[PBE0-D3(BJ)] gas-phase reaction AsH2(tBu) + NH3 → AsH(tBu)(NH2) + H2 (remark: not checked against measurements): ΔH(298 K) of reaction = 41.0 kJ/mol, entropy change of the reaction at 298 K and 1 bar = -29 J/(mol K)
[r²SCAN+rVV10//rev-vdW-DF2] SiO on Si-precovered Ru(0001) (15.7 Si/nm²), in-plane cell area 1.02 nm² (remark: the same calculation in rev-vdW-DF2 missed its lab check on clean surfaces; the layer is metastable): chemisorption or physisorption energy (negative if bound) = -3.29 eV, weakening of adsorption relative to the clean surface (positive if weaker) = 0.00 eV
[hybrid DFT (HSE06)] 4H-silicon carbide, Si-site Cr (CrSi), 4H polytype, charge -1, spin 3/2, on the quasi-cubic site of Si, about Cs symmetry, nucleus: Si with 4 C at 1.86 to 1.90 Å, 3.05 Å from the atom with the most spin, mean of 2 alike (remark: the isotropic part lacks core polarization): isotropic HFCC of ²⁹Si = -9.23 MHz, ²⁹Si anisotropic HFCC A_aniso (A∥ = A_iso + 2A_aniso) = -0.86 MHz
[ωB97M-V//ωB97X-D3(BJ)] the gas-phase dissociation MoF5(NH2)⁻ → MoF4(NH2)⁻ + F (remark: not checked against measurements): dissociation energy (T = 0 K) = 4.18 eV
[DD-RSH-CAM] tetragonal ordered Ge0.25Si0.75 (space group P-4m2), Ge-site In (InGe), chemically ordered alloy (remark: may be too deep; this method missed its lab check): (−/0) thermodynamic transition level above the valence band edge = 0.18 eV, (−/0) thermodynamic transition level below the conduction band edge = 0.71 eV
[RPBE//r²SCAN+rVV10] rearranged form of bare β-Ga2O3(010), after replacing 2.9 O per nm² by S, surface area of 1.37 nm² per cell: change in vacuum level on surface modification, aligned to the potential in the slab interior = 0.20 eV
[B2GP-PLYP-D3(BJ)//ωB97X-D3(BJ)] gas-phase dissociative ionization e⁻ + GaMe(NH2) → GaMe⁺ + NH2 + 2 e⁻ (remark: not checked against measurements): 0 K thermochemical threshold energy = 9.89 eV
[non-spin-polarized r²SCAN+rVV10//rev-vdW-DF2 in VASP] HN(CH3)2* → CH3NHCH2* + H* on W(110) (remark: the same calculation in rev-vdW-DF2 missed its lab check; these minima needn't be the lowest): forward reaction barrier relative to the local minimum directly before the TS = 0.585 eV, intrinsic reverse barrier from the local minimum adjoining the transition state on the product side = 1.040 eV
[hybrid DFT (HSE06)] corundum (alumina), interstitial Ni atom (Ni_i): nearest-neighbor Ni-O distance (charge state +3) = 1.83 Å, nearest-neighbor Ni-O distance (charge state +2) = 1.96 Å, nearest-neighbor Ni-O distance (charge state +1) = 2.00 Å, nearest-neighbor Ni-O distance (charge state 0) = 1.83 Å, nearest-neighbor Ni-O distance (charge state -2) = 1.95 Å
[hybrid DFT (HSE06)] an O vacancy with added 2 F near the interface of amorphous Al2O3 on amorphous InGaZnO4, 2.0 Å into the amorphous Al2O3 from interface 2 (remark: one site in one model; a lower structure may be missing; not checked against measurements): energy released on binding 2 free F atoms, for EF = E_VBM of amorphous InGaZnO4 = 3.59 eV, binding energy of 2 F relative to free atoms (positive = bound), with the Fermi level at midgap of amorphous InGaZnO4 = 6.22 eV, E_bind(2 F) referenced to free atoms, positive for binding, at EF = EC of a-InGaZnO4 = 8.84 eV
[ωB97M-V/SMD//B3LYP-D4] aqueous-phase silicon–nitrogen bond hydrolysis assisted by HF in silicon nitride modeled as the Si(NH2)2F-NHSiH3 cluster, microsolvated by 3 extra waters, 1 mol/L etchant, associative route (remark: this method missed its lab check; ωB97M-V's Si-N barriers are far below those from measured etch rates): Gibbs free energy of activation ΔG‡ at 25 °C for the greatest climb from the reactants or any previously reached minimum = 28.9 kJ/mol, log10 of the reaction rate per bond in 1/s from the Eyring equation at 25 °C with 1 M etchant = 7.7, log_10 of the second-order transition-state theory rate constant per bond in M⁻¹ s⁻¹ (25 °C, dilute limit) = 7.7
[r²SCAN + defect scattering theory] LiAl (space group Fd-3m), interstitial Cl (remark: not checked against measurements; a host atom left its site as it relaxed): dilute-limit defect resistivity per at.% = 127 μΩ cm per at.%
[hybrid DFT (HSE06)] C (space group Fd-3m), Au on C's site, in its lowest form at each charge (remark: the spin is unsure; it may have changed its form): (0/-1) charge transition level above the VBM at +1% strain under uniaxial stress along [110], most favorable defect orientation = 3.277 eV
[LAK on r²SCAN geometries] InGaZnO4 (amorphous), O atom (bonded to 2 Ga and 1 Zn; 2.96 Å from the defect) at an O vacancy holding one H (charge +1; as H on metal; the missing O was bonded to 1 In, 1 Ga and 2 Zn; nearest metals Ga at 1.9 Å, In at 2.3 Å, Zn at 2.6 Å, Zn at 3.1 Å and In at 3.6 Å) (remark: such values missed their lab check; a learned potential made the glass; includes a lasting rearrangement of the glass; the sign means little, as η is near 1): oxygen-17 quadrupolar coupling C_Q = 3.88 MHz
[HSE06 ΔSCF on r²SCAN geometries] a-InGaZnO (In:Ga:Zn = 1:2:1), O atom (neighbours Ga at 1.84 Å (which has 4 O), Ga at 1.89 Å (4 O), In at 2.17 Å (5 O); 2.66 Å from the defect) at an O vacancy (charge 0; the missing O was bonded to 3 Ga; nearest metals Ga at 1.6 Å, Ga at 1.6 Å, Ga at 2.4 Å, Ga at 3.2 Å and Zn at 3.4 Å) (remark: not checked against measurements; a learned potential made the glass): O 1s core-level binding energy shift relative to the O average in the defect-free film = 0.67 eV
[r²SCAN+rVV10] amorphous SiO2 bearing 4.1 OH groups per square nanometer, N atom (in a molecule with no bond to the surface; bonded to 3 H; accepting an H bond from O, donating an H bond to O) of intact adsorbed NH3, adsorption density 0.69 nm⁻² (remark: one small patch, and a learned potential made the glass; the surface is metastable, as it has a lower form): N-H bond length (min) = 1.01 Å, d_max(N–H) = 1.02 Å, acceptor···H separation in the H bond accepted from O–H = 1.58 Å, donated H-bond length (H···O) = 2.10 Å, vertical position with respect to the top non-H surface atom prior to adsorption = -0.5 Å
[DFT (r2SCAN)] wz-GaN:Ca,Ti with 8.33% Ca and 8.33% Ti as percentages of all cation sites, (0001) film, εxx = εyy = +2%, single SQS cell (Ga40Ca4Ti4N48) (remark: not checked against measurements): low-frequency dielectric constant for E ⊥ c, clamped cell = 11.48, static dielectric tensor component ε33 at fixed strain = 13.40
[r²SCAN+rVV10//rev-vdW-DF2] reaction Ru(CH3C(O)CC(CH3)O)* → Ru* + CH3C(O)CC(CH3)O* on Ru/Si-terminated CsCl-type RuSi(110) (remark: this method puts whole depositions too far uphill): reaction energy with each species adsorbed separately = 0.51 eV
[HSE06 on r²SCAN geometries] a-InGaZnO (In:Ga:Zn = 1:1:2), Ga atom (bonded to 4 O; 2.91 Å from the defect) at interstitial H (charge +1; as a hydroxyl; nearest metals In at 2.5 Å, Zn at 2.5 Å, Zn at 2.5 Å, Ga at 2.9 Å and In at 3.2 Å) (remark: such values missed their lab check; a learned potential made the glass): ⁷¹Ga C_Q = -13.6 MHz
[HISS] monoclinic hafnium oxide (space group P2_1/c), Hf self-interstitial (Hf_i), total spin moment of 1 μB in the +3 charge state and 0 μB in the +2 charge state (remark: the host also self-traps holes; such values missed their lab check): photoluminescence linewidth at 0 K for recombination of a valence-band hole with the defect in charge state +2 = 0.46 eV
[r²SCAN on r²SCAN+rVV10 geometries] free-standing wurtzite (P6_3mc) ZnO(10-10) slab with 3 cation layers, before adsorption (remark: not checked against measurements): specific surface energy (mean of both faces) = 1.10 J/m^2, E_rel (ref. bulk WZ, P63mc) = 386.2 meV per cation, absolute electrostatic potential energy difference between the vacuum regions on either side of the slab = 0.01 eV
[DFT (r2SCAN)] amorphous In-Ga-Zn oxide (In:Ga:Zn = 1:3:6), Zn atom (bonded to 4 O; to 5 O without the defect; 3.96 Å from the defect) at an O vacancy holding two H (charge 0; as two H on metals; the missing O was bonded to 1 In, 1 Ga and 2 Zn; nearest metals Ga at 1.8 Å, Zn at 1.8 Å, Zn at 2.5 Å, In at 2.9 Å and Zn at 3.5 Å) (remark: not checked against measurements; a learned potential made the glass; includes a lasting rearrangement of the glass; with the core hole its sign may differ): Zn 1s binding energy shift in the initial-state approximation, relative to the Zn mean in the pristine film = 0.20 eV, initial-state chemical shift of the Zn 1s XPS binding energy from the same atom's defect-free value = -0.09 eV
[DFT (r2SCAN)] Si (space group Fd-3m), recoiling Si atom, bonded to 4 Si, 144-atom cell at 0 K, kicked along [0.77 -1 0.16], 43° from pointing at a bonded neighbour, on a line that passes 0.7 Å from the Si atom 3.8 Å ahead, one trajectory after a recoil of 14.3 eV (remark: not checked against measurements): trajectory's peak potential energy above that of the defect-free crystal = 12.21 eV
[DFT (r2SCAN)] a-InGaZnO (In:Ga:Zn = 3:1:2), O atom (bonded to 2 In, 1 Ga and 1 Zn; 3.89 Å from the defect) at interstitial H (charge -1; as H on metal; nearest metals Zn at 1.6 Å, In at 2.1 Å, Zn at 2.6 Å, Zn at 2.7 Å and Zn at 3.1 Å) (remark: not checked against measurements; a learned potential made the glass; usually not the lowest form at this charge; without the cell's charged background, about 0.2 eV higher per unit of positive charge; with the core hole its sign may differ): O 1s binding energy shift in the initial-state approximation, relative to the O mean in the pristine film = -0.01 eV, initial-state chemical shift of the O 1s XPS binding energy from the same atom's defect-free value = -0.07 eV